First-principles data

| crystal | observed | method | calculated energy band gap [eV] |
|---|---|---|---|
| trigonal Te | band gap 0.33 eV (0 K) | PBE+D3(BJ)+SOC | 0.0 |